KGaGeO4 (I-4), I-4 order with 33% unlike pairs / CAM-B3LYP (remark: doubtful: it includes the strain energy of another functional's geometry) / energy relative to the I4̄ ordering with 100% unlike pairs 68.76 meV atom⁻¹